Simulation summary

According to PBEsol, the (111) surface of Ni2Si in Fm-3m (12.1 Å film) has a surface energy γ of 1.59 J m-2.

According to HSE06, a sulfur substitutional on oxygen in Ca4IrO6 in R-3c (1 in 24) has a theoretical max. energy gap near EF of 1.917 eV, a theoretical energy of the lowest unoccupied state relative to the highest occupied state of 1.248 eV, a net spin magnetic moment per cell of 4 μB and a largest local spin magnetic moment μ_spin of 0.588 μB.

At the r²SCAN+D3(BJ) level, an indium substitutional on tin in TiSn2PtS8 in P-3m1 (1 in 6) shows a cell parameter a of 3.586 Å, a c of 22.15 Å, a ⟨d⟩ from the doped site to its 6 NNs of 2.585 Å and a per-atom volume change ΔV/V0 of -2.123 %.

At the PBEsol level, SrCaAg2 in P4/mmm shows an average DOS within approximately ±0.4 eV of the Fermi level of 0.669 states/eV per atom.